compound, system, theory, remark, optical permittivity along a, optical permittivity along b, optical permittivity along c
"TiO2 (anatase, 8 f.u.) with Ti partially replaced by 2 Al and 2 Ta", "most stable arrangement identified, C222 cell fully relaxed at 0 GPa, ideal anatase axis convention with a ≤ b", LDA, the same calculation in PBEsol on the r2SCAN+rVV10 structure missed its lab check, 5.49, 5.49, 5.19